First-principles data

KTlOSe (space group Pmm2, orthorhombic) by PBE+D3 → N(E) within ~0.4 eV of EF 0.272 states/eV per atom